DFT results

With PBE+U, we obtain for Cs2VW3O12 in Cm an a-axis length of 12.68 angstrom, a lattice constant b of 7.406 angstrom, a unit-cell edge length c of 7.292 angstrom and a ∠(a, c) of the conventional cell of 124.6 °.